harmonic transition-state theory on rev-vdW-DF2 run on H2 dissociation (H2* → 2 H*) on Ir(111) with 2.5 preadsorbed Cp ligands per nm², slab area 1.61 × 10⁻¹⁴ cm² per cell (remark: this method missed its lab check on clean surfaces' barriers; the saddle is mainly another motion than the bond's breaking) finished: log₁₀ of the forward rate constant k_f (s⁻¹) at 200 °C = 9.6, log₁₀ of the forward rate constant k_f (s⁻¹) at 300 °C = 10.0, log₁₀ of the forward rate constant k_f (s⁻¹) at 400 °C = 10.3, log10 of the reverse rate constant in s⁻¹ at 300 °C, per site at unit coverages = 5.0, log10 of the reactive sticking probability at 300 °C, assuming no blocking by the layer = -2.2
r2SCAN ΔSCF on r2SCAN+rVV10 geometries run on clean m-ZrO2(-111), surface Zr atom (bonded to 6 O, and to S of the adsorbate; 1.3 Å below the adsorbate-free surface's top heavy atom) beside reacted BuSH (split into C4H9S (on Zr) and H (on O)), surface concentration Γ = 0.75 nm⁻² (remark: its lab check passed, but had no case like this; other products may be lower; less sure for a transition metal in a compound) finished: Zr 3d5/2 binding energy shift relative to the substrate peak = -0.24 eV, initial-state Zr 3d5/2 chemical shift referenced to the substrate signal = -0.14 eV, Zr 3d5/2 XPS shift due to final-state effects, measured from the substrate's own peak = -0.10 eV
r2SCAN+rVV10//rev-vdW-DF2 run on BH3* on Rh(100) (remark: the same calculation in rev-vdW-DF2 missed its lab check on binding energies) finished: ΔG_ads (harmonic approximation, 200 °C, 10 Pa) = -2.23 eV, ΔG_ads (harmonic approximation, 300 °C, 10 Pa) = -1.99 eV, ΔG_ads (harmonic approximation, 400 °C, 10 Pa) = -1.76 eV
RPBE//r2SCAN+rVV10 run on otherwise H-terminated 4H-SiC(000-1), reaction PH3(g) → PH2* + H* (dissociative adsorption) at two neighbouring top atoms (bare C and bare C), slab model with a 0.98 nm² lateral cell (remark: not checked against measurements) finished: adsorption energy of the reactant before it reacts (negative values mean binding) = -0.97 eV, E(product) − E(separated reactants) = -3.27 eV